Computed values

Sb in place of one Si atom in the top plane of the Ni/Si-terminated NiSi(111) surface (axes b < a < c) was studied in BEEF-vdW on rescaled rev-vdW-DF2 geometries (remark: the same calculation in rev-vdW-DF2 missed its lab check on pure metals), where its substitutional impurity formation energy (μ_Sb set by gaseous SbH3 minus 3/2 H2, μ_Si by bulk solid Si) equals -2.02 eV and its solute segregation energy (zero at the corresponding site 4.9 Å deep, negative where this site is more stable) equals -2.09 eV. Ag substituting for one Ru atom in the first layer of the Ru(0001) surface was studied in rev-vdW-DF2 (remark: this method missed its lab check on pure metals), where its substitutional formation energy E_form (Ag supplied by solid silver, Ru removed to solid ruthenium) equals 0.12 eV and its solute segregation energy (zero at the corresponding site 4.2 Å deep, negative where this site is more stable) equals -1.56 eV. Within r²SCAN+rVV10 on rescaled rev-vdW-DF2 geometries, W(110) with one W atom 2.2 Å below the surface replaced by As (remark: the same calculation in rev-vdW-DF2 missed its lab check on pure metals) is found to have a substitutional impurity formation energy (μ_As set by gaseous AsH3 minus 3/2 H2, μ_W by bulk solid W) of 1.38 eV and a solute segregation energy (zero at the corresponding site 4.4 Å deep, negative where this site is more stable) of 0.20 eV. I in place of one Si atom 2.1 Å below the Sc-terminated ScSi(010) surface (axes c < a < b) was studied in BEEF-vdW on rescaled rev-vdW-DF2 geometries (remark: the same calculation in rev-vdW-DF2 missed its lab check on pure metals), where its substitution energy of I for Si (I referenced to gas-phase HI minus ½ H2, Si to solid Si) equals 1.98 eV and its solute segregation energy (zero at the corresponding site 5.4 Å deep, negative where this site is more stable) equals -0.39 eV. Nb(110) with one Nb atom 4.6 Å below the surface replaced by N (N moves off-site on relaxation) was studied in rev-vdW-DF2 (remark: this method missed its lab check on pure metals), where its substitutional impurity formation energy (μ_N set by gaseous NH3 minus 3/2 H2, μ_Nb by bulk solid Nb) equals 0.71 eV. substitutional I at the Mo site 2.3 Å below the Mo/Si-terminated (110) surface of tetragonal MoSi2 (I moves off-site on relaxation) was studied in r²SCAN+rVV10 on rescaled rev-vdW-DF2 geometries (remark: the same calculation in rev-vdW-DF2 missed its lab check on pure metals; a host atom moved far off its site; metastable, as a structure with a displaced host atom lies over 1 eV lower), where its substitution energy of I for Mo (I referenced to gas-phase HI minus ½ H2, Mo to solid Mo) equals 6.50 eV and its solute segregation energy (zero at the corresponding site 4.6 Å deep, negative where this site is more stable) equals -2.36 eV. Within rev-vdW-DF2, the Si_Zr antisite 1.1 Å below the Si-terminated ZrSi2(021) surface (axes c < a < b) (remark: this method missed its lab check on pure metals) is found to have a substitutional formation energy E_form (Si supplied by solid silicon, Zr removed to solid zirconium) of 3.34 eV. Within rev-vdW-DF2, Cl in place of one Si atom 5.4 Å below the Si-terminated C49-TiSi2(021) surface (axes a < c < b) (remark: this method missed its lab check on pure metals; the real surface would probably be partly covered by its own adatoms) is found to have a substitution energy of Cl for Si (Cl referenced to gas-phase HCl minus ½ H2, Si to solid Si) of 2.55 eV. Al/Ir-terminated IrAl(110) with one Ir atom 0.3 Å below the surface replaced by W was studied in r²SCAN+rVV10 on rescaled rev-vdW-DF2 geometries (remark: the same calculation in rev-vdW-DF2 missed its lab check on pure metals), where its substitutional formation energy E_form (W supplied by solid tungsten, Ir removed to solid iridium) equals 2.65 eV and its solute segregation energy (zero at the corresponding site 4.4 Å deep, negative where this site is more stable) equals -0.62 eV. Within RPBE on rescaled rev-vdW-DF2 geometries, Zn substituting for one Mo atom in the first layer of the Mo(110) surface (remark: the same calculation in rev-vdW-DF2 missed its lab check on pure metals) is found to have a substitutional formation energy E_form (Zn supplied by solid zinc, Mo removed to solid molybdenum) of -0.50 eV and a solute segregation energy (zero at the corresponding site 4.4 Å deep, negative where this site is more stable) of -1.03 eV. Ta in place of one Si atom 3.2 Å below the Si-terminated Mo3Si(110) surface was studied in r²SCAN+rVV10 on rescaled rev-vdW-DF2 geometries (remark: the same calculation in rev-vdW-DF2 missed its lab check on pure metals), where its substitutional formation energy E_form (Ta supplied by solid tantalum, Si removed to solid silicon) equals 1.84 eV. Within r²SCAN+rVV10 on rescaled rev-vdW-DF2 geometries, P substituting for one Rh atom 0.7 Å beneath the stepped Rh(211) surface (remark: the same calculation in rev-vdW-DF2 missed its lab check on pure metals; the slab may have a lower magnetic state) is found to have a substitutional impurity formation energy (μ_P set by gaseous PH3 minus 3/2 H2, μ_Rh by bulk solid Rh) of -1.96 eV and a solute segregation energy (zero at the corresponding site 4.5 Å deep, negative where this site is more stable) of -1.71 eV. a single Sb-for-Si substitution in the top atomic layer of the Si-terminated (112) facet of tetragonal-phase WSi2 was studied in r²SCAN+rVV10 on rescaled rev-vdW-DF2 geometries (remark: the same calculation in rev-vdW-DF2 missed its lab check on pure metals), where its substitutional impurity formation energy (μ_Sb set by gaseous SbH3 minus 3/2 H2, μ_Si by bulk solid Si) equals -2.22 eV and its solute segregation energy (zero at the corresponding site 4.4 Å deep, negative where this site is more stable) equals -2.94 eV. Within r²SCAN+rVV10 on rescaled rev-vdW-DF2 geometries, one P atom filling a single Ni vacancy 1.4 Å beneath the Al-terminated (100) facet of NiAl (remark: the same calculation in rev-vdW-DF2 missed its lab check on pure metals; the clean slab may be magnetic; metastable, as the impurity lies over 1 eV lower away from the site) is found to have a ΔE for host + PH3(g) → host with P replacing one Ni + 3/2 H2(g) + Ni(s, ferromagnetic) of 1.90 eV. Ir(111) with one Ir atom 4.4 Å below the surface replaced by In was studied in BEEF-vdW on rescaled rev-vdW-DF2 geometries (remark: the same calculation in rev-vdW-DF2 missed its lab check on pure metals), where its substitutional impurity formation energy (μ_In set by gaseous InH3 minus 3/2 H2, μ_Ir by bulk solid Ir) equals -1.22 eV. the δ-Ni2Si(100) slab in which one Si atom 3.1 Å below the Ni-terminated surface is replaced by W (axis convention b < a < c) was studied in rev-vdW-DF2 (remark: this method missed its lab check on pure metals; the clean slab may be magnetic), where its substitutional formation energy E_form (W supplied by solid tungsten, Si removed to solid silicon) equals 2.73 eV. Within rev-vdW-DF2, the Ge_Si defect in the topmost plane of the Si-terminated (011) surface of PtSi (axis convention b < a < c) (remark: this method missed its lab check on pure metals) is found to have a substitutional formation energy E_form (Ge supplied by solid germanium, Si removed to solid silicon) of -0.26 eV and a solute segregation energy (zero at the corresponding site 5.1 Å deep, negative where this site is more stable) of -0.73 eV. one In atom filling a single Ni vacancy 3.8 Å beneath the Si-terminated (111) facet of NiSi2 was studied in BEEF-vdW on rescaled rev-vdW-DF2 geometries (remark: the same calculation in rev-vdW-DF2 missed its lab check on pure metals; metastable, as a structure with a displaced host atom lies over 1 eV lower), where its ΔE for host + InH3(g) → host with In replacing one Ni + 3/2 H2(g) + Ni(s, ferromagnetic) equals 2.86 eV. the Al3Sc(111) slab with one In atom substituted at the Al site 4.9 Å below its Al/Sc-terminated surface was studied in r²SCAN+rVV10 on rescaled rev-vdW-DF2 geometries (remark: the same calculation in rev-vdW-DF2 missed its lab check on pure metals), where its substitutional impurity formation energy (μ_In set by gaseous InH3 minus 3/2 H2, μ_Al by bulk solid Al) equals -1.72 eV. Within r²SCAN+rVV10 on rescaled rev-vdW-DF2 geometries, substitutional Ag on one Si site 1.9 Å below the Si-terminated TaSi2(10-12) surface (remark: the same calculation in rev-vdW-DF2 missed its lab check on pure metals) is found to have a substitutional formation energy E_form (Ag supplied by solid silver, Si removed to solid silicon) of 2.67 eV and a solute segregation energy (zero at the corresponding site 4.2 Å deep, negative where this site is more stable) of 0.16 eV. the Ge_Si defect in the topmost plane of the Si-terminated (111) surface of CoSi2 was studied in rev-vdW-DF2 (remark: this method missed its lab check on pure metals; the thin clean slab is slightly more stable with its upper planes slid), where its substitutional formation energy E_form (Ge supplied by solid germanium, Si removed to solid silicon) equals -0.02 eV and its solute segregation energy (zero at the corresponding site 6.1 Å deep, negative where this site is more stable) equals -0.71 eV. Ge in place of one Cu atom 2.1 Å below the Cu(111) surface was studied in BEEF-vdW on rescaled rev-vdW-DF2 geometries (remark: the same calculation in rev-vdW-DF2 missed its lab check on pure metals), where its substitutional formation energy E_form (Ge supplied by solid germanium, Cu removed to solid copper) equals 0.12 eV and its solute segregation energy (zero at the corresponding site 4.1 Å deep, negative where this site is more stable) equals 0.07 eV. the Ti5Si3(0001) slab with one As atom substituted at the Si site 5.1 Å below its Si/Ti-terminated surface was studied in RPBE on rescaled rev-vdW-DF2 geometries (remark: the same calculation in rev-vdW-DF2 missed its lab check on pure metals), where its substitutional impurity formation energy (μ_As set by gaseous AsH3 minus 3/2 H2, μ_Si by bulk solid Si) equals -0.68 eV. Mg in place of one Al atom 5.4 Å below the Al-terminated Al3Ti(110) surface was studied in RPBE on rescaled rev-vdW-DF2 geometries (remark: the same calculation in rev-vdW-DF2 missed its lab check on pure metals), where its substitutional formation energy E_form (Mg supplied by solid magnesium, Al removed to solid aluminum) equals 1.09 eV.